When the elementary step BO* → B* + O* on the Al-terminated (110) surface of γ-phase TiAl is calculated with harmonic transition-state theory on RPBE//rev-vdW-DF2, the base-10 logarithm of the forward reaction rate constant in s⁻¹ at 200 °C is 0.6, the base-10 logarithm of the forward reaction rate constant in s⁻¹ at 300 °C is 2.7, the base-10 logarithm of the forward reaction rate constant in s⁻¹ at 400 °C is 4.1 and the log10 of the site-normalized backward rate constant in s⁻¹ at unit coverages, 300 °C is 3.3. We ran harmonic transition-state theory on optB88-vdW//rev-vdW-DF2 on SiHCH3* dissociation to SiCH3* + H* at the (0001) surface of ruthenium (remark: the same calculation in rev-vdW-DF2 missed its lab check on barriers; a bond is so stretched that an adsorbate may be little more than its pieces) and found that its base-10 logarithm of the forward reaction rate constant in s⁻¹ at 200 °C is 12.1, its base-10 logarithm of the forward reaction rate constant in s⁻¹ at 300 °C is 12.3 and its base-10 logarithm of the forward reaction rate constant in s⁻¹ at 400 °C is 12.5.